Calculated properties

HSE06 gives In$_3$PdSr$_2$ (Cm, monoclinic) a calculated electronic band gap of 0.00 eV. MS-PBEl predicts that CuAu-I-type PdMn has a calculated electronic band gap of 0.00 eV. LAK gives ScKSe$_2$ (R$\bar{3}$m, rhombohedral) a calculated electronic band gap of 1.99 eV. PBEsol predicts that GaScO$_2$Se (P4mm, tetragonal) has a calculated electronic band gap of 1.04 eV.